Calculated properties

Compound & Space group & Theory & Result \\
\hline
hafnium niobium boride HfNb$_2$B$_4$ & Immm & r²SCAN & distance between nearest boron atoms 1.84 Å; nearest-neighbour Nb–B distance 2.40 Å; nearest-neighbour Hf–B distance 2.48 Å \\
La2Ni6ZnGe & C2/m & r²SCAN & nearest-neighbour Ni–Ge distance 2.34 Å; distance between nearest nickel atoms 2.36 Å; nearest-neighbour Ni–Zn distance 2.41 Å; nearest-neighbour La–Ni distance 3.02 Å \\
LaSc2Ag2 & P4/mbm & r²SCAN & nearest-neighbour Sc–Ag distance 2.94 Å; distance between nearest lanthanum atoms 3.22 Å \\
yttrium iron silicide Y$_2$FeSi$_4$ & Amm2 & r²SCAN & nearest-neighbour Fe–Si distance 2.22 Å; distance between nearest silicon atoms 2.46 Å; nearest-neighbour Y–Si distance 2.94 Å \\